Within DFT-r2SCAN, YRu2GeAs (I4mm) (remark: without LO-TO splitting) is found to have a highest-frequency Γ mode without LO–TO splitting of 290 cm^-1.